Relaxed structures from a DFT study of these cases:
- interstitial Br in Ni3Al (Pm-3m)
- a neutral Al vacancy in Ni3Al (Pm-3m)
- Br trapped at a vacancy of Al in Ni3Al (Pm-3m)
- a neutral Ni vacancy in Ni3Al (Pm-3m)
- Br trapped at a vacancy of Ni in Ni3Al (Pm-3m)
- Br migration by the interstitial mechanism in Ni3Al (Pm-3m); on the way Br takes a site of Ni and pushes that atom out

They can include metastable forms, forms that only their symmetry keeps from distorting, and reference structures, such as a clean host or a free molecule. Many lattices were held, and may come from another functional. Learned potentials proposed many of the starting structures, and made any amorphous part.

A supercell (27 Al, 1 Br and 81 Ni atoms), relaxed in r2SCAN:
109
Lattice="10.5702 0 0 0 10.5702 0 0 0 10.5702" pbc="T T T"
Ni 5.284 1.761 0.006
Ni 8.808 1.762 0.005
Al 7.046 3.531 0.007
Ni 1.761 5.285 0.006
Ni 5.311 5.311 0.001
Ni 8.781 5.311 0.001
Al 3.53 7.047 0.007
Al 7.046 7.047 0.008
Al 10.562 7.046 0.007
Ni 1.761 8.809 0.005
Ni 5.31 8.782 0.001
Ni 8.781 8.782 0.001
Al 7.046 10.563 0.007
Br 1.761 1.761 1.134
Ni 7.045 1.762 1.771
Ni 5.308 3.557 1.772
Ni 8.782 3.557 1.773
Ni 3.556 5.309 1.772
Ni 7.045 5.302 1.77
Ni 10.535 5.309 1.773
Ni 1.761 7.045 1.771
Ni 5.301 7.046 1.77
Ni 8.79 7.046 1.77
Ni 3.556 8.783 1.773
Ni 7.045 8.791 1.77
Ni 10.535 8.784 1.773
Ni 5.308 10.536 1.773
Ni 8.783 10.537 1.773
Ni 3.757 1.763 1.935
Ni 10.335 1.762 1.935
Ni 1.762 3.757 1.935
Ni 1.761 10.335 1.935
Al 7.046 3.548 3.533
Ni 5.302 5.303 3.537
Ni 8.789 5.303 3.537
Al 3.547 7.047 3.533
Al 7.046 7.047 3.527
Al 10.546 7.047 3.533
Ni 5.302 8.79 3.537
Ni 8.79 8.79 3.537
Al 7.046 10.546 3.533
Ni 1.762 1.762 3.642
Ni 5.356 1.762 3.597
Ni 8.736 1.763 3.598
Al 3.571 3.572 3.614
Al 10.522 3.572 3.614
Ni 1.762 5.357 3.597
Ni 1.762 8.737 3.598
Al 3.571 10.523 3.613
Al 10.522 10.523 3.614
Ni 3.537 1.762 5.324
Ni 7.046 1.763 5.296
Ni 10.558 1.763 5.324
Ni 1.762 3.538 5.324
Ni 5.313 3.546 5.302
Ni 8.779 3.546 5.302
Ni 3.545 5.314 5.302
Ni 7.045 5.302 5.287
Ni 10.549 5.314 5.302
Ni 1.762 7.047 5.296
Ni 5.302 7.046 5.287
Ni 8.791 7.046 5.287
Ni 3.545 8.78 5.302
Ni 7.045 8.791 5.287
Ni 10.549 8.78 5.302
Ni 5.313 10.55 5.302
Ni 1.762 10.559 5.324
Ni 8.78 10.55 5.302
Ni 5.356 1.762 7.002
Ni 8.737 1.762 7.003
Al 7.046 3.55 7.041
Al 3.558 3.559 7.027
Al 10.535 3.559 7.026
Ni 5.307 5.308 7.042
Ni 8.785 5.308 7.042
Ni 1.761 5.357 7.002
Al 3.549 7.047 7.041
Al 7.046 7.047 7.043
Al 10.543 7.048 7.041
Ni 1.762 8.738 7.003
Ni 5.307 8.786 7.042
Ni 8.785 8.786 7.042
Al 3.558 10.535 7.026
Al 7.047 10.544 7.041
Al 10.535 10.536 7.026
Ni 1.762 1.763 7.157
Ni 3.76 1.761 8.699
Ni 10.336 1.761 8.7
Ni 1.761 3.761 8.699
Ni 1.761 10.338 8.7
Ni 7.045 1.761 8.81
Ni 5.339 3.562 8.788
Ni 8.754 3.562 8.787
Ni 3.562 5.34 8.788
Ni 7.045 5.311 8.807
Ni 10.529 5.34 8.787
Ni 1.761 7.046 8.81
Ni 5.311 7.046 8.807
Ni 8.781 7.046 8.807
Ni 3.561 8.754 8.787
Ni 7.045 8.782 8.807
Ni 10.53 8.755 8.788
Ni 5.339 10.53 8.787
Ni 8.754 10.531 8.788
Ni 1.764 1.765 9.622
Al 3.601 3.602 10.491
Al 10.491 3.602 10.491
Al 3.601 10.491 10.491
Al 10.491 10.492 10.492

A supercell (27 Al, 1 Br and 81 Ni atoms), relaxed in r2SCAN:
109
Lattice="10.5702 0 0 0 10.5702 0 0 0 10.5702" pbc="T T T"
Ni 10.088 1.599 1.595
Ni 1.909 4.044 1.594
Ni 3.678 1.732 1.73
Ni 1.778 10.427 1.738
Ni 7.065 1.758 1.758
Ni 5.296 3.545 1.764
Ni 8.782 3.563 1.751
Ni 7.039 5.305 1.761
Ni 10.515 5.318 1.752
Ni 3.671 5.407 1.768
Ni 1.764 7.022 1.758
Ni 5.327 7.078 1.763
Ni 8.785 7.055 1.762
Ni 3.546 8.78 1.762
Ni 7.019 8.768 1.763
Ni 10.55 8.794 1.765
Ni 8.688 10.431 1.766
Ni 5.317 10.544 1.761
Br 1.512 2.044 2.059
Ni 5.297 1.764 3.544
Al 7.045 3.53 3.53
Ni 5.321 5.313 3.548
Ni 8.778 5.312 3.536
Al 7.048 7.045 3.541
Al 10.561 7.049 3.533
Al 3.538 7.067 3.549
Ni 1.758 8.795 3.544
Ni 5.31 8.784 3.543
Ni 8.78 8.773 3.547
Al 7.029 10.557 3.548
Ni 8.783 1.751 3.562
Al 3.6 3.591 3.591
Al 10.479 3.613 3.613
Ni 1.772 5.314 3.57
Al 3.61 10.483 3.578
Al 10.502 10.494 3.591
Ni 1.909 1.599 4.063
Ni 7.039 1.761 5.304
Ni 10.511 1.752 5.32
Ni 5.323 3.549 5.313
Ni 8.778 3.536 5.312
Ni 1.771 3.576 5.317
Ni 3.543 5.31 5.309
Ni 7.051 5.298 5.298
Ni 10.558 5.313 5.313
Ni 5.302 7.046 5.301
Ni 8.794 7.04 5.298
Ni 1.763 7.054 5.307
Ni 3.549 8.777 5.318
Ni 7.045 8.791 5.301
Ni 10.544 8.771 5.314
Ni 5.316 10.547 5.317
Ni 8.782 10.552 5.309
Ni 3.678 1.769 5.41
Ni 1.755 10.412 5.415
Ni 1.764 1.758 7.019
Al 7.049 3.541 7.045
Ni 5.302 5.301 7.046
Ni 8.794 5.298 7.041
Al 3.541 7.047 7.047
Al 7.047 7.046 7.046
Al 10.551 7.044 7.044
Ni 8.79 8.791 7.047
Al 7.046 10.554 7.048
Ni 5.328 1.763 7.08
Ni 8.784 1.762 7.056
Al 3.538 3.549 7.068
Al 10.56 3.533 7.05
Ni 1.763 5.308 7.056
Ni 1.761 8.764 7.081
Ni 5.299 8.795 7.053
Al 3.55 10.546 7.07
Al 10.542 10.555 7.068
Ni 3.545 1.762 8.781
Ni 7.019 1.763 8.769
Ni 10.55 1.765 8.794
Ni 1.758 3.544 8.795
Ni 5.311 3.543 8.784
Ni 8.78 3.548 8.774
Ni 3.548 5.318 8.778
Ni 7.045 5.301 8.792
Ni 10.545 5.314 8.772
Ni 8.79 7.047 8.792
Ni 1.761 7.079 8.766
Ni 5.299 7.053 8.795
Ni 3.539 8.796 8.797
Ni 7.039 8.795 8.796
Ni 10.551 8.782 8.783
Ni 1.763 10.549 8.778
Ni 8.776 10.547 8.779
Ni 5.298 10.557 8.797
Ni 1.776 1.744 10.433
Ni 8.687 1.766 10.43
Ni 1.755 5.414 10.417
Ni 5.319 1.761 10.543
Al 3.61 3.578 10.482
Al 10.503 3.59 10.494
Ni 5.315 5.317 10.548
Al 3.55 7.069 10.546
Ni 1.763 8.776 10.547
Ni 8.776 8.779 10.548
Al 3.561 10.529 10.528
Al 7.026 10.545 10.546
Al 10.519 10.481 10.48
Al 7.029 3.549 10.557
Ni 8.782 5.309 10.552
Al 7.046 7.048 10.554
Al 10.542 7.067 10.556
Ni 5.298 8.797 10.558

A supercell (26 Al, 1 Br and 81 Ni atoms), relaxed in r2SCAN:
108
Lattice="10.5702 0 0 0 10.5702 0 0 0 10.5702" pbc="T T T"
Al 3.548 -0.001 0
Al 7.021 -0.001 0.001
Ni 1.806 1.806 0
Ni 5.285 1.766 0.001
Ni 8.763 1.806 0.001
Al -0.001 3.547 0.001
Al 3.536 3.536 0.001
Al 7.033 3.536 0.001
Ni 1.766 5.284 0
Ni 5.285 5.284 0
Ni 8.803 5.284 0.001
Al -0.001 7.02 0
Al 3.536 7.032 0
Al 7.033 7.032 0.001
Ni 1.807 8.762 0
Ni 5.285 8.803 0
Ni 8.763 8.762 0.001
Br 10.567 10.563 0.003
Ni 1.806 -0.001 1.806
Ni 5.285 -0.001 1.767
Ni 8.763 0 1.807
Ni 0 1.806 1.806
Ni 3.53 1.763 1.765
Ni 7.039 1.763 1.765
Ni 1.764 3.53 1.765
Ni 5.285 3.525 1.769
Ni 8.805 3.53 1.765
Ni -0.001 5.284 1.767
Ni 3.526 5.284 1.769
Ni 7.043 5.284 1.769
Ni 1.764 7.038 1.764
Ni 5.285 7.043 1.769
Ni 8.805 7.038 1.765
Ni -0.001 8.763 1.807
Ni 3.53 8.805 1.765
Ni 7.038 8.805 1.765
Al -0.001 -0.001 3.549
Al 3.536 -0.001 3.537
Al 7.033 -0.001 3.537
Ni 1.763 1.763 3.531
Ni 5.285 1.768 3.527
Ni 8.806 1.763 3.531
Al -0.001 3.535 3.537
Al 3.525 3.525 3.526
Al 7.044 3.525 3.526
Ni 1.768 5.284 3.527
Ni 5.285 5.284 3.527
Ni 8.801 5.284 3.527
Al -0.001 7.032 3.537
Al 3.525 7.044 3.526
Al 7.044 7.044 3.526
Ni 1.763 8.805 3.531
Ni 5.285 8.801 3.527
Ni 8.806 8.805 3.531
Ni 1.766 -0.001 5.286
Ni 5.285 0 5.286
Ni 8.803 -0.001 5.286
Ni -0.001 1.766 5.286
Ni 3.526 1.768 5.286
Ni 7.043 1.768 5.286
Ni 1.768 3.525 5.286
Ni 5.285 3.526 5.286
Ni 8.802 3.525 5.286
Ni -0.001 5.284 5.286
Ni 3.526 5.284 5.286
Ni 7.043 5.284 5.286
Ni 1.768 7.043 5.286
Ni 5.285 7.042 5.286
Ni 8.801 7.043 5.286
Ni -0.001 8.803 5.286
Ni 3.526 8.801 5.286
Ni 7.043 8.801 5.286
Al -0.001 -0.001 7.022
Al 3.536 -0.001 7.034
Al 7.033 -0.001 7.034
Ni 1.764 1.763 7.04
Ni 5.285 1.768 7.044
Ni 8.806 1.763 7.04
Al -0.001 3.535 7.034
Al 3.525 3.525 7.045
Al 7.044 3.525 7.045
Ni 1.768 5.284 7.044
Ni 5.285 5.284 7.044
Ni 8.802 5.284 7.044
Al -0.001 7.033 7.034
Al 3.525 7.043 7.045
Al 7.044 7.044 7.045
Ni 1.764 8.805 7.04
Ni 5.285 8.801 7.044
Ni 8.806 8.805 7.04
Ni 1.806 -0.001 8.764
Ni 5.285 -0.001 8.804
Ni 8.763 -0.001 8.764
Ni -0.001 1.805 8.765
Ni 3.53 1.763 8.806
Ni 7.039 1.763 8.807
Ni 1.763 3.53 8.806
Ni 5.285 3.525 8.803
Ni 8.805 3.53 8.807
Ni -0.001 5.284 8.804
Ni 3.526 5.284 8.802
Ni 7.043 5.284 8.802
Ni 1.764 7.038 8.806
Ni 5.285 7.043 8.802
Ni 8.806 7.038 8.807
Ni 0 8.763 8.764
Ni 3.53 8.805 8.806
Ni 7.039 8.805 8.807

A supercell (27 Al, 1 Br and 80 Ni atoms), relaxed in r2SCAN:
108
Lattice="10.5702 0 0 0 10.5702 0 0 0 10.5702" pbc="T T T"
Ni 5.294 1.762 0
Ni 8.797 1.761 0
Al 7.046 3.535 0
Al 3.676 3.676 0
Al 10.415 3.677 0
Ni 1.761 5.294 0
Ni 5.337 5.336 0
Ni 8.755 5.337 0
Al 3.535 7.045 0
Al 7.046 7.045 0
Al 10.558 7.046 0
Ni 1.762 8.796 0
Ni 5.338 8.755 0
Ni 8.754 8.754 0
Al 3.678 10.415 0
Al 10.414 10.414 0
Al 7.046 10.558 0
Ni 3.561 1.761 1.751
Ni 7.045 1.762 1.771
Ni 10.529 1.761 1.752
Ni 5.303 3.534 1.778
Ni 8.788 3.534 1.779
Ni 1.761 3.561 1.751
Ni 3.534 5.303 1.779
Ni 7.045 5.292 1.79
Ni 10.561 5.304 1.778
Ni 1.762 7.045 1.771
Ni 5.293 7.045 1.79
Ni 8.8 7.045 1.79
Ni 3.535 8.787 1.779
Ni 7.045 8.799 1.79
Ni 10.56 8.787 1.778
Ni 1.761 10.529 1.752
Ni 5.304 10.56 1.779
Ni 8.787 10.56 1.779
Al 7.046 0 3.541
Ni 1.761 1.761 3.521
Ni 5.283 1.762 3.525
Ni 8.809 1.761 3.525
Al 3.525 3.525 3.526
Al 7.046 3.523 3.54
Al 10.567 3.525 3.526
Ni 1.762 5.282 3.525
Ni 5.285 5.284 3.539
Ni 8.808 5.285 3.539
Al 0 7.046 3.541
Al 3.523 7.045 3.54
Al 7.046 7.046 3.544
Ni 1.762 8.809 3.525
Ni 5.285 8.808 3.539
Ni 8.808 8.808 3.539
Al 3.526 10.567 3.526
Al 10.567 10.567 3.527
Ni 1.761 0.002 5.285
Ni 5.279 0.003 5.285
Ni 8.812 0.002 5.285
Ni 0.002 1.761 5.285
Ni 3.52 1.761 5.285
Ni 7.045 1.761 5.285
Ni 1.761 3.52 5.285
Ni 5.28 3.521 5.285
Ni 8.812 3.52 5.285
Ni 0.003 5.279 5.285
Ni 3.521 5.279 5.285
Ni 7.045 5.282 5.285
Ni 1.762 7.044 5.285
Ni 5.283 7.045 5.285
Ni 8.81 7.045 5.285
Ni 0.003 8.812 5.285
Ni 3.521 8.812 5.285
Ni 7.045 8.81 5.285
Al 7.046 0 7.029
Ni 1.761 1.76 7.048
Ni 5.283 1.761 7.045
Ni 8.809 1.761 7.045
Al 3.526 3.525 7.043
Al 7.046 3.523 7.03
Al 10.567 3.525 7.043
Ni 1.762 5.282 7.045
Ni 5.285 5.284 7.032
Ni 8.808 5.284 7.031
Al 0 7.046 7.03
Al 3.523 7.046 7.029
Al 7.046 7.046 7.026
Ni 1.762 8.809 7.045
Ni 5.285 8.808 7.031
Ni 8.808 8.808 7.031
Al 3.526 10.566 7.043
Al 10.567 10.566 7.043
Ni 3.562 1.76 8.818
Ni 7.045 1.762 8.799
Ni 10.528 1.76 8.818
Ni 5.303 3.534 8.791
Ni 8.788 3.534 8.791
Ni 1.761 3.561 8.818
Ni 3.534 5.303 8.791
Ni 7.045 5.292 8.78
Ni 10.561 5.303 8.791
Ni 1.762 7.045 8.799
Ni 5.293 7.045 8.78
Ni 8.8 7.045 8.78
Ni 3.535 8.787 8.791
Ni 7.045 8.799 8.78
Ni 10.56 8.787 8.792
Ni 1.761 10.528 8.818
Ni 5.304 10.56 8.791
Ni 8.787 10.56 8.792
Br 1.759 1.758 10.563
